Relaxed structures from a DFT study of an ordered monolayer of the silanetriol C2H8O3Si (O-H* + R-Si(OH)3 → O-Si(OH)2R* + H2O, R = ethyl) on 4H-SiC(0001), with one OH on each top Si atom

They can include metastable forms, forms that only their symmetry keeps from distorting, and reference structures, such as a clean host or a free molecule. Many lattices were held, and may come from another functional. Learned potentials proposed many of the starting structures, and made any amorphous part.

A slab (24 C, 22 H, 9 O and 22 Si atoms), relaxed in rev-vdW-DF2 with the first 15 atoms held:
77
Lattice="-5.3259 -6.1498 0 2.663 -4.6124 0 0 0 36" pbc="T T F"
H -2.663 -7.687 1
H 0 -6.149 1
H -2.663 -4.612 1
H 0 -3.075 1
H 0 0 1
C -2.663 -7.687 2.098
C 0 -6.15 2.098
C -2.663 -4.612 2.098
C 0 -3.075 2.098
C 0 0 2.098
Si -1.775 -9.225 2.729
Si -1.775 -6.15 2.729
Si 0.888 -4.612 2.729
Si -1.775 -3.075 2.729
Si 0.888 -1.538 2.729
C -1.775 -9.227 4.626
C -1.775 -6.15 4.627
C 0.886 -4.61 4.625
C -1.776 -3.075 4.624
C 0.889 -1.54 4.623
Si -2.662 -7.689 5.259
Si 0.002 -6.15 5.258
Si -2.662 -4.612 5.262
Si -0.003 -3.072 5.264
Si -0.001 -0.005 5.253
C 0.005 -6.15 7.148
C -0.003 -0.009 7.137
C -2.663 -7.691 7.151
C -2.662 -4.611 7.157
C -0.005 -3.07 7.16
Si -0.885 -7.676 7.791
Si -3.562 -6.152 7.779
Si -0.879 -4.62 7.791
Si 1.779 -3.093 7.777
Si -0.894 -1.528 7.813
C -0.888 -7.67 9.697
C -3.561 -6.15 9.671
C -0.872 -4.623 9.69
C 1.779 -3.108 9.661
C -0.897 -1.522 9.738
Si -2.686 -7.708 10.238
Si -2.655 -4.611 10.246
Si 0.004 -3.074 10.269
Si -5.305 -6.147 10.382
Si -0.006 -6.15 10.396
O -2.861 -7.926 11.856
O -2.472 -4.621 11.869
O 0.042 -3.047 11.926
O -5.192 -6.159 12.056
O -0.004 -6.18 12.081
H 0.87 -2.632 12.287
H -2.617 -7.203 12.508
H -3.217 -4.423 12.491
H -0.804 -3.773 13.067
Si -0.577 -5.927 13.607
Si -2.449 -10.377 13.66
O -2.068 -6.639 13.799
O -0.826 -4.324 13.918
O -3.948 -4.566 13.956
H -1.917 -7.569 14.131
H 0.654 -3.786 14.206
O 1.573 -3.403 14.153
H -3.112 -4.932 14.318
H -3.748 -7.48 14.815
H -0.077 -1.768 14.839
C -4.739 -7.058 14.942
H -1.799 -2.804 15.068
C 0.257 -6.511 15.188
H 0.927 -5.706 15.505
H -1.405 -7.592 16.185
C -0.761 -6.711 16.333
C -4.841 -6.458 16.359
H -1.419 -5.836 16.462
H -4.066 -5.691 16.526
H 2.178 -4.437 16.555
H -4.691 -7.245 17.117
H -0.222 -6.859 17.284

A slab (24 C, 22 H, 9 O and 22 Si atoms), relaxed in rev-vdW-DF2 with the first 15 atoms held:
77
Lattice="-5.3259 -6.1498 0 2.663 -4.6124 0 0 0 36" pbc="T T F"
H -2.663 -7.687 1
H 0 -6.149 1
H -2.663 -4.612 1
H 0 -3.075 1
H 0 0 1
C -2.663 -7.687 2.098
C 0 -6.15 2.098
C -2.663 -4.612 2.098
C 0 -3.075 2.098
C 0 0 2.098
Si -1.775 -9.225 2.729
Si -1.775 -6.15 2.729
Si 0.888 -4.612 2.729
Si -1.775 -3.075 2.729
Si 0.888 -1.538 2.729
C -1.777 -9.224 4.625
C -1.774 -6.152 4.623
C 0.889 -4.611 4.626
C -1.774 -3.076 4.626
C 0.887 -1.538 4.624
Si -2.666 -7.686 5.262
Si -5.324 -6.15 5.258
Si 0.002 -6.15 5.259
Si -2.663 -4.617 5.254
Si 0.001 -3.074 5.263
C -5.322 -6.15 7.147
C 0.002 -6.149 7.149
C -2.664 -4.62 7.139
C -2.667 -7.684 7.156
C 0.003 -3.073 7.159
Si -3.54 -9.232 7.794
Si -0.884 -7.698 7.772
Si -3.556 -6.143 7.806
Si -0.896 -4.612 7.785
Si -0.884 -1.528 7.793
C -3.532 -9.237 9.695
C -0.883 -7.708 9.65
C -3.559 -6.139 9.724
C -0.898 -4.611 9.682
C -0.887 -1.526 9.698
Si -0.017 -6.167 10.25
Si -2.654 -7.687 10.265
Si 0.012 -3.074 10.268
Si -2.657 -4.604 10.356
Si 0 -0.01 10.386
O -2.554 -7.642 11.926
O -0.184 -6.381 11.875
O 0.239 -3.079 11.88
O -2.628 -4.584 12.021
O 0.025 -0.092 12.063
H -1.712 -7.181 12.198
H 0.158 -5.728 12.563
H -0.463 -2.989 12.579
H -3.288 -8.425 13.063
Si -2.431 -4.386 13.644
Si 2.197 -4.444 13.611
O 0.682 -5.103 13.825
O -3.331 -8.986 13.908
O -1.234 -3.226 13.948
H -1.031 -6.367 14.094
H 0.054 -4.409 14.154
H -1.573 -2.366 14.287
H -1.95 -8.574 14.384
H -2.704 -6.637 14.357
O -0.972 -8.409 14.532
C -1.909 -5.903 14.518
H 0.81 -1.505 14.987
C -4.948 -6.658 15.139
H -4.132 -5.986 15.409
C -1.694 -5.685 16.024
H 1.3 -5.932 16.248
H -0.894 -4.954 16.222
C 2.066 -5.147 16.336
H -1.409 -6.633 16.507
H -2.598 -5.3 16.522
H 1.541 -4.186 16.47
H -0.032 -0.729 17.263

A slab (24 C, 22 H, 9 O and 22 Si atoms), relaxed in rev-vdW-DF2 with the first 15 atoms held:
77
Lattice="-5.3259 -6.1498 0 2.663 -4.6124 0 0 0 36" pbc="T T F"
H -2.663 -7.687 1
H 0 -6.149 1
H -2.663 -4.612 1
H 0 -3.075 1
H 0 0 1
C -2.663 -7.687 2.098
C 0 -6.15 2.098
C -2.663 -4.612 2.098
C 0 -3.075 2.098
C 0 0 2.098
Si -1.775 -9.225 2.729
Si -1.775 -6.15 2.729
Si 0.888 -4.612 2.729
Si -1.775 -3.075 2.729
Si 0.888 -1.538 2.729
C -1.776 -9.228 4.626
C -1.773 -6.15 4.626
C 0.885 -4.61 4.626
C -1.775 -3.075 4.622
C 0.888 -1.539 4.624
Si -2.661 -7.688 5.259
Si 0.005 -6.151 5.258
Si -2.662 -4.611 5.258
Si -0.003 -3.071 5.265
Si -0.004 -0.005 5.258
C -2.662 -7.687 7.149
C 0.009 -6.154 7.147
C -2.661 -4.608 7.147
C -0.007 -0.008 7.146
C -0.006 -3.071 7.162
Si -0.882 -7.678 7.791
Si -3.559 -6.144 7.772
Si -0.879 -4.628 7.784
Si 1.776 -3.083 7.779
Si -0.894 -1.534 7.827
C -0.883 -7.679 9.695
C -3.562 -6.139 9.656
C -0.871 -4.641 9.668
C 1.779 -3.089 9.666
C -0.892 -1.534 9.775
Si -2.681 -7.682 10.244
Si -5.308 -6.128 10.348
Si -2.648 -4.614 10.252
Si 0.014 -3.108 10.274
Si -0.018 -6.162 10.419
O -2.895 -7.565 11.853
O -2.496 -4.45 11.877
O 0.061 -3.278 11.929
O -2.591 -10.592 12.008
O -0.085 -6.166 12.109
H -0.776 -3.657 12.309
H -2.26 -7.932 12.533
H -2.708 -5.15 12.549
H 0.622 -2.342 13.024
Si -4.835 -6.313 13.55
Si -0.189 -6.724 13.672
O -1.408 -7.869 13.805
O -3.285 -5.77 13.922
O 0.586 -1.764 13.863
H -1.016 -8.722 14.125
H -2.707 -6.523 14.188
O -1.566 -2.99 14.152
H -0.701 -2.491 14.266
H 1.105 -3.959 14.67
H -2.891 -9.048 14.931
H -1.353 -4.848 14.946
C 2.174 -3.962 14.894
C -0.638 -5.647 15.152
H 0.263 -5.15 15.508
H -2.106 -6.995 16.149
C -1.119 -6.538 16.322
C 2.481 -4.602 16.262
H -0.432 -1.063 16.297
H -0.412 -7.359 16.527
H -4.438 -6.047 16.51
H 1.914 -4.1 17.064
H -1.198 -5.93 17.238

A slab (20 C, 10 H, 5 O and 20 Si atoms), relaxed in rev-vdW-DF2 with the first 15 atoms held:
55
Lattice="-5.3259 -6.1498 0 2.663 -4.6124 0 0 0 36" pbc="T T F"
H -2.663 -7.687 1
H 0 -6.149 1
H -2.663 -4.612 1
H 0 -3.075 1
H 0 0 1
C -2.663 -7.687 2.098
C 0 -6.15 2.098
C -2.663 -4.612 2.098
C 0 -3.075 2.098
C 0 0 2.098
Si -1.775 -9.225 2.729
Si -1.775 -6.15 2.729
Si 0.888 -4.612 2.729
Si -1.775 -3.075 2.729
Si 0.888 -1.538 2.729
C -1.775 -9.225 4.625
C -1.776 -6.149 4.625
C 0.888 -4.613 4.624
C -1.775 -3.075 4.626
C 0.888 -1.538 4.625
Si -2.662 -7.687 5.259
Si -0.001 -6.15 5.261
Si -2.663 -4.611 5.261
Si 0.001 -3.076 5.259
Si 0 -0.001 5.258
C -0.001 -0.002 7.148
C -2.66 -7.686 7.151
C -0.002 -6.149 7.153
C -2.664 -4.611 7.154
C 0.002 -3.076 7.151
Si -3.546 -9.225 7.788
Si -0.886 -7.685 7.797
Si -3.553 -6.151 7.788
Si -0.888 -4.61 7.794
Si -0.889 -1.54 7.789
C -3.539 -9.226 9.683
C -0.885 -7.68 9.708
C -3.553 -6.148 9.685
C -0.892 -4.606 9.699
C -0.891 -1.546 9.683
Si -2.668 -7.687 10.301
Si 0.007 -6.136 10.318
Si -2.667 -4.611 10.303
Si 0.012 -3.075 10.311
Si 0 -0.013 10.306
O -2.696 -7.73 11.98
O -5.273 -6.225 11.966
O 0.058 -6.059 11.988
O -2.619 -4.701 11.976
O 0.058 -3.142 11.971
H -2.782 -6.832 12.373
H -0.52 -5.359 12.362
H 1.897 -5.074 12.351
H -3.34 -4.221 12.437
H 0.79 -2.609 12.354

A slab (14 C, 12 H, 5 O and 13 Si atoms), relaxed in rev-vdW-DF2 with the first 9 atoms held:
44
Lattice="-2.663 -4.6124 0 2.663 -4.6124 0 0 0 36" pbc="T T F"
H 0 -6.149 1
H 0 -3.075 1
H 0 0 1
C 0 -6.15 2.098
C 0 -3.075 2.098
C 0 0 2.098
Si 0.888 -4.612 2.729
Si -1.775 -3.075 2.729
Si 0.888 -1.538 2.729
C 0.887 -4.613 4.626
C -1.774 -3.075 4.624
C 0.888 -1.538 4.625
Si 0 -6.152 5.26
Si 2.663 -4.612 5.257
Si 0 -3.074 5.261
C -2.662 -4.611 7.146
C 0.001 -6.153 7.152
C 0 -3.074 7.155
Si 1.777 -6.143 7.791
Si -0.889 -4.616 7.785
Si 1.777 -3.08 7.796
C 1.781 -6.137 9.691
C -0.886 -4.617 9.678
C 1.78 -3.083 9.705
Si 0.006 -6.149 10.293
Si -2.643 -4.61 10.342
Si -0.001 -3.076 10.283
O -0.034 -3.041 11.947
O 0.148 -6.195 11.955
O -2.528 -4.564 11.981
H -0.913 -2.701 12.245
H -0.65 -6.319 12.544
H 0.658 -5.047 13.313
Si -2.524 -4.733 13.633
H 0.59 -2.387 13.856
O -1.659 -6.12 13.973
O 1.222 -4.779 14.076
H 0.84 -7.047 14.284
H -0.619 -3.684 14.714
C -1.695 -3.45 14.68
C 0.409 -8.091 16.119
H -0.657 -7.825 16.138
H -2.143 -4.474 16.579
H 0.95 -7.366 16.748

A slab (14 C, 12 H, 5 O and 13 Si atoms), relaxed in rev-vdW-DF2 with the first 9 atoms held:
44
Lattice="-2.663 -4.6124 0 2.663 -4.6124 0 0 0 36" pbc="T T F"
H 0 -6.149 1
H 0 -3.075 1
H 0 0 1
C 0 -6.15 2.098
C 0 -3.075 2.098
C 0 0 2.098
Si 0.888 -4.612 2.729
Si -1.775 -3.075 2.729
Si 0.888 -1.538 2.729
C 0.886 -7.688 4.625
C 0.888 -4.612 4.625
C 0.888 -1.538 4.625
Si 0.001 -6.148 5.259
Si -0.003 -3.075 5.257
Si 0 -0.002 5.26
C -0.004 -3.075 7.146
C 0.002 -6.147 7.151
C -0.001 -0.002 7.153
Si -0.887 -4.61 7.793
Si 1.77 -3.072 7.778
Si -0.886 -1.541 7.798
C -0.893 -4.606 9.698
C 1.764 -3.066 9.659
C -0.889 -1.543 9.712
Si -0.014 -6.148 10.293
Si 2.645 -4.597 10.285
Si 0.009 -3.079 10.337
O 2.58 -4.499 11.947
O -0.024 -6.281 11.953
O 0.09 -3.116 11.976
H -0.219 -8.165 12.209
H -0.494 -5.635 12.563
H 1.21 -6.17 13.306
Si -0.086 -3.236 13.622
H -1.828 -4.747 13.7
O -0.869 -4.687 13.904
O -0.935 -1.905 14.069
H -0.472 -7.23 14.397
H 1.819 -4.344 14.669
C 1.409 -3.323 14.709
C 1.018 -3.005 16.169
H 0.616 -1.985 16.262
H 0.256 -3.708 16.544
H -0.762 -7.697 16.822

A slab (14 C, 12 H, 5 O and 13 Si atoms), relaxed in rev-vdW-DF2 with the first 9 atoms held:
44
Lattice="-2.663 -4.6124 0 2.663 -4.6124 0 0 0 36" pbc="T T F"
H 0 -6.149 1
H 0 -3.075 1
H 0 0 1
C 0 -6.15 2.098
C 0 -3.075 2.098
C 0 0 2.098
Si 0.888 -4.612 2.729
Si -1.775 -3.075 2.729
Si 0.888 -1.538 2.729
C 0.888 -4.613 4.625
C -1.775 -3.074 4.624
C 0.887 -1.538 4.625
Si -0.001 -6.15 5.26
Si -2.662 -4.611 5.256
Si 0 -3.076 5.261
C -2.661 -4.61 7.144
C -0.002 -6.151 7.152
C 0 -3.077 7.154
Si 1.778 -6.144 7.781
Si -0.891 -4.615 7.796
Si 1.777 -3.08 7.794
C 1.78 -6.139 9.665
C -0.891 -4.617 9.704
C 1.777 -3.084 9.702
Si 0.012 -6.156 10.296
Si -0.003 -3.066 10.282
Si -0.001 -0.007 10.338
O 0.219 -6.17 11.937
O -0.036 -2.943 11.947
O 2.638 -4.643 11.989
H -0.789 -2.339 12.191
H -0.382 -6.637 12.58
H -0.337 -4.065 13.313
Si -2.505 -4.498 13.615
O -0.602 -7.65 13.95
O -0.915 -4.458 14.018
H -0.319 -2.166 14.467
H 0.945 -5.662 14.571
H -0.253 -7.134 14.699
C -0.632 -1.144 14.723
C -0.292 -0.854 16.199
H -1.868 -5.488 16.378
H 2.001 -4.476 16.513
H -0.755 -1.601 16.866

A slab (32 C, 26 H, 11 O and 30 Si atoms), relaxed in rev-vdW-DF2 with the first 21 atoms held:
99
Lattice="-7.9889 -7.6873 0 2.663 -4.6124 0 0 0 36" pbc="T T F"
H -5.326 -9.224 1
H -2.663 -7.687 1
H -5.326 -6.15 1
H 0 -6.149 1
H -2.663 -4.612 1
H 0 -3.075 1
H 0 0 1
C -5.326 -9.225 2.098
C -2.663 -7.687 2.098
C -5.326 -6.15 2.098
C 0 -6.15 2.098
C -2.663 -4.612 2.098
C 0 -3.075 2.098
C 0 0 2.098
Si -4.438 -10.762 2.729
Si -4.438 -7.687 2.729
Si -1.775 -6.15 2.729
Si -4.438 -4.612 2.729
Si 0.888 -4.612 2.729
Si -1.775 -3.075 2.729
Si 0.888 -1.538 2.729
C -4.437 -10.761 4.622
C -4.438 -7.688 4.627
C -1.777 -6.15 4.626
C -4.438 -4.611 4.624
C 0.886 -4.615 4.623
C -1.775 -3.075 4.625
C 0.888 -1.538 4.625
Si -5.325 -9.227 5.261
Si -2.663 -7.688 5.263
Si -0.003 -6.152 5.261
Si -5.324 -6.148 5.258
Si -2.663 -4.612 5.259
Si 2.663 -4.61 5.251
Si 0.001 -3.077 5.258
C -5.326 -12.295 7.136
C -5.322 -6.147 7.148
C -2.664 -4.612 7.148
C -5.327 -9.228 7.157
C -2.662 -7.689 7.157
C -0.004 -6.153 7.154
C 0 -3.078 7.15
Si -3.549 -9.226 7.797
Si -6.216 -7.682 7.776
Si -0.888 -7.695 7.805
Si -3.545 -6.147 7.795
Si -0.895 -4.614 7.792
Si 1.773 -3.082 7.793
Si -0.884 -1.53 7.771
C -3.547 -9.226 9.707
C -6.217 -7.677 9.663
C -0.883 -7.695 9.715
C -3.54 -6.143 9.687
C -0.896 -4.61 9.693
C 1.773 -3.082 9.715
C -0.877 -1.52 9.654
Si -5.326 -9.208 10.267
Si -7.975 -7.689 10.319
Si -2.655 -7.678 10.331
Si -5.307 -6.153 10.304
Si 0.016 -6.141 10.274
Si -0.017 -3.061 10.279
Si -2.661 -4.618 10.364
O -5.378 -9.12 11.943
O -5.101 -6.223 11.937
O 0.281 -6.142 11.898
O -0.106 -2.934 11.945
O -7.815 -7.734 11.982
O -2.637 -7.631 11.992
O -2.615 -4.635 12.009
H -6.229 -8.695 12.212
H -0.944 -2.457 12.226
H -3.489 -7.255 12.32
H -5.809 -6.13 12.632
H -0.425 -6.007 12.59
H -4.717 -9.864 13.226
H 0.608 -3.54 13.169
Si -5.321 -11.963 13.604
Si -2.491 -4.662 13.654
O -4.383 -10.606 13.811
O 1.085 -4 13.938
O -1.095 -5.514 14.032
H -0.288 -4.947 14.222
H -0.229 -7.107 14.29
H -4.032 -6.502 14.253
H -4.831 -4.935 14.285
O -2.171 -3.165 14.255
H -6.302 -8.888 14.555
C -3.9 -5.452 14.565
H 0.054 -1.864 14.664
C -7.349 -8.626 14.779
C -3.697 -5.391 16.09
C -7.45 -8.128 16.236
H -6.847 -7.221 16.394
H -2.79 -5.935 16.399
H -3.594 -4.353 16.441
H 2.162 -4.815 16.507
H -4.555 -5.841 16.614
H -7.091 -8.902 16.932

A slab (32 C, 26 H, 11 O and 30 Si atoms), relaxed in rev-vdW-DF2 with the first 21 atoms held:
99
Lattice="-5.3259 6.1498 0 -2.663 -7.6873 0 0 0 36" pbc="T T F"
H -2.663 -4.612 1
H -5.326 -3.075 1
H -2.663 -1.537 1
H -5.326 0 1
H 0 0 1
H -2.663 1.538 1
H -5.326 3.075 1
C -2.663 -4.612 2.098
C -5.326 -3.075 2.098
C -2.663 -1.538 2.098
C -5.326 0 2.098
C 0 0 2.098
C -2.663 1.537 2.098
C -5.326 3.075 2.098
Si -4.438 -4.612 2.729
Si -1.775 -3.075 2.729
Si -4.438 -1.537 2.729
Si -7.101 0 2.729
Si -1.775 0 2.729
Si -4.438 1.537 2.729
Si -4.438 4.612 2.729
C -4.437 -4.613 4.624
C -1.778 -3.075 4.623
C -4.44 -1.535 4.623
C -7.102 0.001 4.628
C -1.775 -0.003 4.625
C -4.437 1.537 4.625
C -4.436 4.613 4.627
Si -2.665 -4.61 5.262
Si -5.32 -3.074 5.259
Si -2.668 -1.54 5.259
Si -5.326 0.001 5.262
Si 0 0 5.26
Si -2.66 1.535 5.257
Si -5.329 3.076 5.254
C -2.656 1.536 7.146
C -5.333 3.078 7.139
C -2.664 -4.609 7.157
C -5.315 -3.076 7.151
C -2.673 -1.541 7.15
C -5.327 0.001 7.157
C -0.002 -0.001 7.152
Si -3.543 -6.146 7.801
Si -3.542 -3.078 7.821
Si -6.214 -1.546 7.784
Si -0.903 -1.537 7.783
Si -3.544 0.002 7.789
Si -6.218 1.544 7.79
Si -3.555 3.075 7.763
C -3.564 3.075 9.636
C -3.54 -6.147 9.707
C -6.217 -1.552 9.685
C -0.922 -1.541 9.672
C -3.548 0.008 9.693
C -6.22 1.543 9.692
C -3.538 -3.082 9.756
Si -5.336 0.001 10.249
Si -5.339 -3.097 10.283
Si -0.017 -0.025 10.294
Si -2.666 1.561 10.288
Si -5.334 3.084 10.271
Si -2.644 -4.633 10.394
Si -2.682 -1.515 10.37
O -0.126 -0.302 11.917
O -5.435 0.085 11.886
O -2.606 1.84 11.911
O -5.366 3.208 11.94
O -5.408 -3.244 11.956
O -2.778 -1.403 12.031
O -2.592 -4.709 12.053
H -5.396 -4.234 12.172
H -5.376 4.185 12.181
H -5.275 -0.709 12.442
H -7.741 -1.284 12.675
H -2.992 1.301 12.679
H -4.942 -2.441 13.183
H -5.687 2.334 13.207
Si -2.146 -5.063 13.607
Si -3.179 -1.044 13.593
O -4.697 -1.7 13.841
O -7.268 -0.554 13.916
O -3.479 0.574 13.892
H -4.423 0.891 13.978
O -6.009 1.769 13.983
H -6.354 -0.889 14.096
H -4.389 -5.242 14.501
H -1.001 -0.793 14.556
H -3.82 -3.589 14.718
H -1.482 -2.483 14.703
C -3.51 -4.639 14.797
C -1.851 -1.454 14.812
C -3.126 -4.965 16.252
C -2.298 -1.186 16.261
H -2.895 -6.035 16.373
H -2.59 -0.134 16.401
H -3.158 -1.813 16.544
H -2.24 -4.394 16.573
H -3.949 -4.719 16.941
H -1.481 -1.406 16.966

A slab (32 C, 26 H, 11 O and 30 Si atoms), relaxed in rev-vdW-DF2 with the first 21 atoms held:
99
Lattice="-7.9889 -7.6873 0 2.663 -4.6124 0 0 0 36" pbc="T T F"
H -5.326 -9.224 1
H -2.663 -7.687 1
H -5.326 -6.15 1
H 0 -6.149 1
H -2.663 -4.612 1
H 0 -3.075 1
H 0 0 1
C -5.326 -9.225 2.098
C -2.663 -7.687 2.098
C -5.326 -6.15 2.098
C 0 -6.15 2.098
C -2.663 -4.612 2.098
C 0 -3.075 2.098
C 0 0 2.098
Si -4.438 -10.762 2.729
Si -4.438 -7.687 2.729
Si -1.775 -6.15 2.729
Si -4.438 -4.612 2.729
Si 0.888 -4.612 2.729
Si -1.775 -3.075 2.729
Si 0.888 -1.538 2.729
C -4.44 -10.759 4.63
C -7.1 -9.222 4.625
C -4.44 -7.685 4.627
C -1.775 -6.153 4.621
C -4.441 -4.615 4.626
C 0.891 -4.613 4.625
C -1.774 -3.077 4.62
Si -5.326 -9.219 5.266
Si -7.986 -7.686 5.265
Si -2.665 -7.688 5.259
Si -5.33 -6.151 5.268
Si 0.001 -6.152 5.252
Si -2.663 -4.615 5.25
Si 0.002 -3.074 5.253
C -2.665 -7.688 7.149
C 0 -6.153 7.138
C -2.661 -4.616 7.133
C 0.004 -3.073 7.14
C -5.327 -9.216 7.162
C -7.986 -7.686 7.163
C -5.332 -6.151 7.167
Si -6.212 -10.755 7.788
Si -3.552 -9.221 7.804
Si -6.215 -7.687 7.825
Si -0.885 -7.696 7.773
Si -3.55 -6.145 7.788
Si -0.886 -4.611 7.769
Si -0.891 -1.543 7.78
C -6.212 -10.751 9.68
C -3.552 -9.219 9.709
C -0.88 -7.702 9.661
C -3.547 -6.142 9.681
C -0.879 -4.61 9.657
C -0.893 -1.547 9.682
C -6.22 -7.689 9.766
Si -2.649 -7.676 10.286
Si -0.007 -6.158 10.262
Si -5.308 -6.132 10.338
Si -2.641 -4.617 10.309
Si 2.629 -4.614 10.299
Si 0.005 -3.078 10.289
Si -5.314 -9.238 10.358
O -2.419 -7.583 11.92
O -0.094 -6.209 11.931
O -2.503 -4.66 11.942
O 0.217 -3.101 11.941
O -5.236 -9.321 12.004
O -5.177 -6.065 11.986
O 2.419 -4.605 11.963
H -0.988 -6.606 12.152
H 1.599 -4.08 12.203
H -3.121 -7.698 12.619
H -5.727 -6.635 12.617
H -0.515 -3.098 12.615
H -7.202 -7.721 13.11
H -4.518 -5.089 13.236
H -2.086 -2.298 13.32
Si -5.344 -8.914 13.601
Si -2.479 -4.506 13.585
O -6.367 -7.614 13.676
O -1.742 -3.044 13.881
O -4.075 -4.644 14.017
O -3.916 -8.211 14.055
H -1.628 -6.716 14.317
H 1.29 -3.168 14.261
H -3.116 -8.699 14.368
H -0.412 -5.435 14.504
C -1.482 -5.671 14.628
C -5.914 -10.256 14.754
H -5.076 -10.94 14.96
H 0.629 -1.362 15.885
C -6.47 -9.67 16.068
C -1.869 -5.532 16.114
H -2.927 -5.791 16.271
H -1.715 -4.503 16.477
H -5.723 -9.041 16.578
H -1.257 -6.202 16.737
H 1.231 -2.789 16.76

A slab (28 C, 14 H, 7 O and 28 Si atoms), relaxed in rev-vdW-DF2 with the first 21 atoms held:
77
Lattice="-7.9889 -7.6873 0 2.663 -4.6124 0 0 0 36" pbc="T T F"
H -5.326 -9.224 1
H -2.663 -7.687 1
H -5.326 -6.15 1
H 0 -6.149 1
H -2.663 -4.612 1
H 0 -3.075 1
H 0 0 1
C -5.326 -9.225 2.098
C -2.663 -7.687 2.098
C -5.326 -6.15 2.098
C 0 -6.15 2.098
C -2.663 -4.612 2.098
C 0 -3.075 2.098
C 0 0 2.098
Si -4.438 -10.762 2.729
Si -4.438 -7.687 2.729
Si -1.775 -6.15 2.729
Si -4.438 -4.612 2.729
Si 0.888 -4.612 2.729
Si -1.775 -3.075 2.729
Si 0.888 -1.538 2.729
C -4.438 -10.762 4.625
C -4.438 -7.687 4.625
C -1.775 -6.15 4.625
C -4.438 -4.613 4.625
C 0.888 -4.613 4.625
C -1.775 -3.075 4.624
C 0.888 -1.537 4.625
Si -5.326 -9.225 5.259
Si -2.662 -7.688 5.259
Si -5.326 -6.15 5.259
Si 0 -6.15 5.259
Si -2.662 -4.613 5.259
Si 0 -3.075 5.259
Si 0.001 0 5.259
C -2.662 -7.687 7.149
C 0.001 -6.15 7.15
C -5.325 -6.15 7.149
C -2.662 -4.613 7.15
C 0.001 -3.075 7.15
C -5.326 -9.224 7.15
C 0.001 0 7.15
Si -3.55 -9.225 7.788
Si -6.213 -7.687 7.791
Si -0.887 -7.687 7.79
Si -3.55 -6.15 7.789
Si -0.887 -4.613 7.79
Si 1.776 -3.075 7.789
Si -0.887 -1.538 7.79
C -6.205 -10.761 9.689
C -3.542 -9.223 9.687
C -6.205 -7.686 9.693
C -0.879 -7.686 9.691
C -3.542 -6.149 9.688
C -0.878 -4.611 9.69
C -0.878 -1.536 9.69
Si -5.309 -9.225 10.302
Si -7.974 -7.686 10.306
Si -2.647 -7.686 10.303
Si -5.309 -6.146 10.303
Si 0.017 -6.149 10.305
Si -2.646 -4.612 10.304
Si 0.017 -3.074 10.304
O -5.176 -9.225 11.968
O -7.865 -7.68 11.97
O -2.53 -7.684 11.968
O -5.186 -6.133 11.968
O 0.139 -6.149 11.969
O -2.525 -4.617 11.968
O 0.148 -3.071 11.969
H -6.042 -9.237 12.429
H -3.401 -7.695 12.42
H -6.056 -6.076 12.419
H -0.732 -6.143 12.421
H -3.396 -4.649 12.42
H 1.913 -4.584 12.415
H -0.719 -3.052 12.428
